Computed values

We ran PBEsol+D3 on ordered Na0.5Li1.5Te [P-4m2, no. 115] and found that its calculated lowest direct bandgap is 2.868 eV.
When Pd3ZrB [Pm-3m, no. 221] is calculated with MACE-MPA-0 (machine-learned potential), the longitudinal wave velocity of the polycrystalline aggregate is 4.670 km s⁻¹, the shear sound speed (polycrystalline) is 1.402 km s⁻¹ and the Debye characteristic temperature from elastic data is 190.9 K.
We ran r2SCAN on WSe3 [Pbcm] and found that its highest zone-center phonon frequency of the computed cell is 349.7 1/cm.
We ran PBEsol on Ir3CoBa2As4 [C222, no. 21] (remark: doubtful: it relaxed to a cell whose proportions differ from the given one's by over 8%) and found that its V/N is 20.3 Å^3/atom.